Simulation summary

r²SCAN on HSE06 geometries run on cubic diamond (carbon), monovacancy (V_C), charge +1, spin 1/2, about C2v symmetry, nucleus: C with 4 C at 1.48 to 1.55 Å, 1.48 Å from the atom with the most spin, mean of 2 alike finished: spin density integrated over the atom's Voronoi cell = 0.001 electrons
DD-PBE0 on HSE06 geometries run on diamond cubic Si in Fd-3m, interstitial Ti, charge +2, spin 1, about C3v symmetry, nucleus: Si with 4 Si at 2.35 to 2.42 Å and 1 Ti at 2.81 Å, 2.81 Å from the atom with the most spin, mean of 3 alike finished: spin density integrated over the atom's Voronoi cell = 0.090 electrons
r²SCAN on HSE06 geometries run on 4H-silicon carbide in P6_3mc, silicon vacancy (V_Si), 4H polytype, charge -1, spin 3/2, on the hexagonal site of Si, about C3v symmetry, nucleus: C with 4 Si at 1.88 to 1.91 Å, 2.96 Å from the atom with the most spin, mean of 3 alike finished: spin density integrated over the atom's Voronoi cell = 0.032 electrons
r²SCAN on HSE06 geometries run on HfO2 in Pca21, vacancy of O, charge +1, spin 1/2, on the O site with 3 Hf at a mean 2.10 Å, about C1 symmetry, nucleus: Hf with 7 O at 2.04 to 2.26 Å, 6.47 Å from the atom with the most spin (remark: the electron may be partly the host's own) finished: spin density integrated over the atom's Voronoi cell = 0.005 electrons